Computed values

r²SCAN+U gives trimanganese bis(orthophosphate) (space group P2_1/c) an electron density of states mass of 0.29 m_e, an effective density of conduction states at 300 K of 4e+18 per cm³, a distance to the next conduction band of its spin of 1.20 eV, a distance to the conduction bottom of the other spin of 0.31 eV, a hole mass of 3.5 m_e and a hole density of states mass of 8.8 m_e.

r²SCAN+rVV10 predicts that Cs4PmAc3S8 (space group R-3m) has an electron density of states mass of 0.83 m_e, an effective density of conduction states at 300 K of 1.9e+19 per cm³, a distance to the next conduction band of 0.02 eV, a hole mass of 1.9 m_e, a hole density of states mass of 5.9 m_e and an effective density of valence states at 300 K of 3.6e+20 per cm³.

r2SCAN predicts that Sm6IrO12 (space group R-3) has an electron density of states mass of 14 m_e, an effective density of conduction states at 300 K of 1.3e+21 per cm³, a distance to the next conduction band of its spin of 0.01 eV, a hole mass of 5.5 m_e, a hole density of states mass of 6.0 m_e and an effective density of valence states at 300 K of 3.7e+20 per cm³.

r2SCAN gives KCu2Mg2V3O12 (space group C2/c) an electron density of states mass of 22 m_e, an effective density of conduction states at 300 K of 2.6e+21 per cm³, a distance to the next conduction band of its spin of 0.52 eV, a hole mass of 7.1 m_e, a hole density of states mass of 10 m_e and an effective density of valence states at 300 K of 8.4e+20 per cm³.

r²SCAN+U+rVV10 predicts that CoPuBr6 (space group C2/m) has an electron density of states mass of 16 m_e, an effective density of conduction states at 300 K of 1.6e+21 per cm³, a distance to the next conduction band of its spin of 0.30 eV, a hole mass of 4.4 m_e, a hole density of states mass of 6.7 m_e and an effective density of valence states at 300 K of 4.4e+20 per cm³.

r²SCAN+U gives SrMgV(PO4)2 (space group P-1) an electron density of states mass of 0.50 m_e, an effective density of conduction states at 300 K of 8.9e+18 per cm³, a distance to the next conduction band of its spin of 0.74 eV, a hole density of states mass of 31 m_e, an effective density of valence states at 300 K of 4.4e+21 per cm³ and a distance to the next valence band of its spin of 0.00 eV.

r2SCAN predicts that NaRhF4 (space group P2_1/c) has an electron density of states mass of 11 m_e, an effective density of conduction states at 300 K of 9.3e+20 per cm³, a distance to the next conduction band of 0.00 eV, a hole mass of 10 m_e, a hole density of states mass of 11 m_e and an effective density of valence states at 300 K of 8.9e+20 per cm³.

r²SCAN+rVV10 gives SbOF3 (space group P4_2/mnm) an electron density of states mass of 0.68 m_e, an effective density of conduction states at 300 K of 1.4e+19 per cm³, a distance to the next conduction band of 0.54 eV, a hole mass of 13 m_e, a hole density of states mass of 21 m_e and an effective density of valence states at 300 K of 2.5e+21 per cm³.

r²SCAN+rVV10 gives C12H14CoN4O5Se2 (space group P-1) an electron density of states mass of 7.3 m_e, an effective density of conduction states at 300 K of 5e+20 per cm³, a distance to the next conduction band of its spin of 0.00 eV, a hole density of states mass of 14 m_e, an effective density of valence states at 300 K of 1.3e+21 per cm³ and a distance to the next valence band of its spin of 0.01 eV.

r²SCAN+U predicts that MnSnF6 (space group R-3) has an electron density of states mass of 0.62 m_e, an effective density of conduction states at 300 K of 1.2e+19 per cm³, a distance to the next conduction band of its spin of 1.43 eV, a hole mass of 3.7 m_e, a hole density of states mass of 5.6 m_e and an effective density of valence states at 300 K of 3.3e+20 per cm³.

r²SCAN+rVV10 gives LuOAt (space group P4/nmm) an electron density of states mass of 3.0 m_e, an effective density of conduction states at 300 K of 1.3e+20 per cm³, a distance to the next conduction band of 0.00 eV, a hole mass of 0.51 m_e, a hole density of states mass of 3.2 m_e and an effective density of valence states at 300 K of 1.5e+20 per cm³.

r²SCAN+rVV10 predicts that Cs3Np3ZrSe8 (space group R-3m) has an electron density of states mass of 0.31 m_e, an effective density of conduction states at 300 K of 4.2e+18 per cm³, a distance to the next conduction band of its spin of 0.23 eV, a distance to the conduction bottom of the other spin of 0.30 eV, a hole mass of 1.1 m_e and a hole density of states mass of 1.7 m_e.

r²SCAN+rVV10 gives Mg3CdPo4 (space group P-43m) an electron density of states mass of 0.092 m_e, an effective density of conduction states at 300 K of 7e+17 per cm³, a distance to the next conduction band of 1.44 eV, a hole mass of 0.76 m_e, a hole density of states mass of 2.6 m_e and an effective density of valence states at 300 K of 1.1e+20 per cm³.

r2SCAN gives Ca2NpO4 (space group Pbam) an electron density of states mass of 8.9 m_e, an effective density of conduction states at 300 K of 6.7e+20 per cm³, a distance to the next conduction band of its spin of 0.00 eV, a hole mass of 21 m_e, a hole density of states mass of 18 m_e and an effective density of valence states at 300 K of 2e+21 per cm³.

r²SCAN+rVV10 predicts that Cs2In6Ge3Te14 (space group P-3m1) has an electron density of states mass of 0.54 m_e, an effective density of conduction states at 300 K of 1e+19 per cm³, a distance to the next conduction band of 0.11 eV, a hole mass of 1.0 m_e, a hole density of states mass of 1.5 m_e and an effective density of valence states at 300 K of 4.6e+19 per cm³.

r²SCAN+rVV10 gives C26H34N4 (space group P-1) an electron density of states mass of 3.6 m_e, an effective density of conduction states at 300 K of 1.7e+20 per cm³, a distance to the next conduction band of 1.57 eV, a hole mass of 2.1 m_e, a hole density of states mass of 2.6 m_e and an effective density of valence states at 300 K of 1e+20 per cm³.

r²SCAN+rVV10 predicts that Na2SrNpBr8 (space group P2/m) has an electron density of states mass of 8.3 m_e, an effective density of conduction states at 300 K of 6e+20 per cm³, a distance to the next conduction band of its spin of 0.00 eV, a distance to the conduction bottom of the other spin of 0.82 eV, a hole mass of 6.8 m_e and a hole density of states mass of 4.3 m_e.

r²SCAN+rVV10 predicts that Y2SnAt2 (space group R-3m) has an electron density of states mass of 2.1 m_e, an effective density of conduction states at 300 K of 7.8e+19 per cm³, a distance to the next conduction band of 1.86 eV, a hole mass of 0.69 m_e, a hole density of states mass of 1.5 m_e and an effective density of valence states at 300 K of 4.5e+19 per cm³.

r2SCAN predicts that PbGd2F8 (space group C2/m) has an electron density of states mass of 9.7 m_e, an effective density of conduction states at 300 K of 7.6e+20 per cm³, a distance to the next conduction band of its spin of 0.01 eV, a hole mass of 8.0 m_e, a hole density of states mass of 18 m_e and an effective density of valence states at 300 K of 1.9e+21 per cm³.

r²SCAN+rVV10 gives Rb3TbSb2Te6 (space group C2/m) an electron density of states mass of 0.79 m_e, an effective density of conduction states at 300 K of 1.8e+19 per cm³, a distance to the next conduction band of 0.34 eV, a hole mass of 0.66 m_e, a hole density of states mass of 3.8 m_e and an effective density of valence states at 300 K of 1.9e+20 per cm³.

r2SCAN predicts that strontium metagermanate (space group P2_1/c) has an electron density of states mass of 0.43 m_e, an effective density of conduction states at 300 K of 7.2e+18 per cm³, a distance to the next conduction band of 1.62 eV, a hole mass of 9.3 m_e, a hole density of states mass of 11 m_e and an effective density of valence states at 300 K of 9.5e+20 per cm³.

r²SCAN+U gives BaMnF4 (space group Cmc21) an electron density of states mass of 0.56 m_e, an effective density of conduction states at 300 K of 1.1e+19 per cm³, a distance to the next conduction band of its spin of 1.30 eV, a hole density of states mass of 24 m_e, an effective density of valence states at 300 K of 2.9e+21 per cm³ and a distance to the next valence band of its spin of 0.00 eV.

r²SCAN+U predicts that MgNi4O8 (space group R-3m) has an electron density of states mass of 3.0 m_e, an effective density of conduction states at 300 K of 1.3e+20 per cm³, a distance to the next conduction band of its spin of 0.06 eV, a hole mass of 9.5 m_e, a hole density of states mass of 13 m_e and an effective density of valence states at 300 K of 1.1e+21 per cm³.

r²SCAN+rVV10 gives InPuCl5 (space group C2/c) an electron density of states mass of 8.5 m_e, an effective density of conduction states at 300 K of 6.2e+20 per cm³, a distance to the next conduction band of its spin of 0.00 eV, a distance to the conduction bottom of the other spin of 1.18 eV, a hole mass of 4.6 m_e and a hole density of states mass of 3.9 m_e.

r2SCAN gives NaTl3W2O8 (space group P-3m1) an electron density of states mass of 1.7 m_e, an effective density of conduction states at 300 K of 5.5e+19 per cm³, a distance to the next conduction band of 0.58 eV, a hole mass of 1.1 m_e, a hole density of states mass of 1.3 m_e and an effective density of valence states at 300 K of 3.6e+19 per cm³.

r2SCAN gives Ag2V2O7 (space group C2/c) an electron density of states mass of 3.6 m_e, an effective density of conduction states at 300 K of 1.7e+20 per cm³, a distance to the next conduction band of its spin of 0.03 eV, a hole mass of 3.2 m_e, a hole density of states mass of 5.8 m_e and an effective density of valence states at 300 K of 3.5e+20 per cm³.

r2SCAN gives KLiZnO2 (space group C2/m) an electron density of states mass of 0.41 m_e, an effective density of conduction states at 300 K of 6.5e+18 per cm³, a distance to the next conduction band of 2.09 eV, a hole mass of 2.3 m_e, a hole density of states mass of 3.3 m_e and an effective density of valence states at 300 K of 1.5e+20 per cm³.

r²SCAN+U gives CaMnTeO6 (space group P312) an electron density of states mass of 6.0 m_e, an effective density of conduction states at 300 K of 3.7e+20 per cm³, a distance to the next conduction band of its spin of 0.03 eV, a hole mass of 12 m_e, a hole density of states mass of 13 m_e and an effective density of valence states at 300 K of 1.2e+21 per cm³.

r2SCAN predicts that Cu7P12S9Cl7 (space group P63mc) has an electron density of states mass of 5.4 m_e, an effective density of conduction states at 300 K of 3.2e+20 per cm³, a distance to the next conduction band of 0.00 eV, a hole mass of 3.3 m_e, a hole density of states mass of 3.6 m_e and an effective density of valence states at 300 K of 1.7e+20 per cm³.

r²SCAN+U predicts that LiFeV(PO4)2F2 (space group P1) has an electron density of states mass of 8.2 m_e, an effective density of conduction states at 300 K of 5.9e+20 per cm³, a distance to the next conduction band of its spin of 0.03 eV, a hole mass of 34 m_e, a hole density of states mass of 14 m_e and an effective density of valence states at 300 K of 1.3e+21 per cm³.

r2SCAN gives Pb4Y3BiO14 (space group R-3m) an electron density of states mass of 0.58 m_e, an effective density of conduction states at 300 K of 1.1e+19 per cm³, a distance to the next conduction band of 1.88 eV, a hole mass of 1.7 m_e, a hole density of states mass of 3.8 m_e and an effective density of valence states at 300 K of 1.8e+20 per cm³.

r²SCAN+rVV10 predicts that Ca6Te5 (space group C2/m) has an electron density of states mass of 1.3 m_e, an effective density of conduction states at 300 K of 3.7e+19 per cm³, a distance to the next conduction band of 0.38 eV, a hole mass of 2.5 m_e, a hole density of states mass of 6.0 m_e and an effective density of valence states at 300 K of 3.7e+20 per cm³.